DFT results

Crystal, Symmetry, System, Theory, Result
monoclinic Nb₂MnFeRuSi, P2₁/m, -, r²SCAN, shear modulus 113 GPa; E-modulus 287 GPa
orthorhombic MgIn₂Se₄, Imma, -, an optimally tuned hybrid (PBE-based), tuned short-range Hartree–Fock exchange fraction 33.2 %; spread Ω of the Wannier function used in the optimal tuning 2.26 Å²
Tl3Sc5O12, R3, (10-11) surface, r²SCAN, surface energy per unit area 1.0 J/m2
Ba2Sr2O(O2)3, P4/mmm, -, HSE, calculated smallest direct gap 3.40 eV; calculated band gap with SOC 3.37 eV; calculated density 5.25 g/cc; decomposition energy (negative if stable) 57 meV per atom